First-principles data

Compound  Space group  Functional  Mean electronic dielectric constant ε_∞  Long-wavelength refractive index n_∞ averaged over polarisation directions  Extraordinary minus ordinary refractive index
KGaGeSe4  I-4  DFT (r2SCAN)  5.281  2.298  -0.065